Simulation summary

Q: What does unimolecular rate theory on r2SCAN-D4//PBE0-D3(BJ) give for gaseous Ta(CH3O)5 (10 Pa in 100 Pa of N2) (remark: the same calculation in ωB97M-V missed its lab check on main-group rates; faster routes may be missing)?
A: The log10 of the total one-step unimolecular decomposition rate in s⁻¹ (100 °C) is -15.3, the log10 of the total one-step unimolecular decomposition rate in s⁻¹ (200 °C) is -7.9, the log10 of the total one-step unimolecular decomposition rate in s⁻¹ (300 °C) is -4.2, the log10 of the total one-step unimolecular decomposition rate in s⁻¹ (400 °C) is -1.7 and the temperature at which the total one-step unimolecular decomposition rate reaches 0.01 s⁻¹ is 385 °C.

Task: estimate the unimolecular rate theory on CCSD(T)//PBE0-D3(BJ) result for gaseous BHF2 (partial pressure 10 Pa in 100 Pa of N₂) (remark: the same calculation in ωB97M-V missed its lab check on main-group rates).
Answer: log10 of the total one-step unimolecular decomposition rate in s⁻¹ (100 °C) -47.7, log10 of the total one-step unimolecular decomposition rate in s⁻¹ (200 °C) -35.1, log10 of the total one-step unimolecular decomposition rate in s⁻¹ (300 °C) -27.0 and log10 of the total one-step unimolecular decomposition rate in s⁻¹ (400 °C) -21.2